[r²SCAN] CdZnCr4Se8 (space group F-43m): calculated bandgap = 0.85 eV
[HSEsol] CsBa3SnCl3 (space group Pm-3m): calculated bandgap = 0.00 eV
[r²SCAN] GdPtAs (space group P63mc, hexagonal): bulk modulus = 117 GPa
[r²SCAN] pyrite-type PtO2, element: O: electric field gradient Vzz at the O site = -21.37 10²¹ V/m², asymmetry parameter of the electric field gradient at the oxygen site = 0.00, CQ(¹⁷O) = 13.23 MHz, highest ¹⁷O nuclear quadrupole resonance frequency = 3.97 MHz
[r²SCAN+U] CoF3 (space group C2/m, monoclinic): enthalpy of formation = -2.10 eV/atom [observed: CoF3 (hexagonal, R-3c): formation enthalpy = -789.9 kJ/mol, or -2.047 eV/atom (298 K)]
[GGA-PBE] Ba2PdTe2 (space group Ibam, orthorhombic): volume = 36.0 Å^3/atom
[r²SCAN] EuIr4Al (space group Cmmm, orthorhombic): enthalpy of formation = -0.40 eV/atom
[r²SCAN+rVV10] Ra2Ba3Br10 (space group Amm2): mass density = 5.30 g/cm³, energy relative to the most stable decomposition products = 24 meV per atom, cohesive energy of the solid = 4.17 eV/atom
[r²SCAN+U] Li3Fe2P3O8 (space group Pm, monoclinic): enthalpy of formation = -1.85 eV/atom
[r²SCAN] LuAu (space group Pnma, orthorhombic): enthalpy of formation = -0.92 eV/atom
[r²SCAN+U] MnSnO4 (space group P-421m, tetragonal): calculated bandgap = 1.26 eV
[r²SCAN] V2Bi (space group I4/mmm, tetragonal): mass density = 8.80 g/cm³, energy relative to the most stable decomposition products = -44 meV per atom, cohesive energy of the solid = 3.92 eV/atom, electronic density of states at the Fermi level N(EF) = 0.38 per eV per atom
[r²SCAN] Ra5Ag2O9 (space group I4/mmm, tetragonal): volume = 18.0 Å^3/atom
[r²SCAN] Mn4FeCo3 (space group P4/nmm): volume = 12.2 Å^3/atom
[GGA-PBE] CaCo4As3 (space group P4/mmm, tetragonal): volume = 15.3 Å^3/atom
[r²SCAN+rVV10] TlCdO2Cl (space group R-3m, rhombohedral): volume = 18.1 Å^3/atom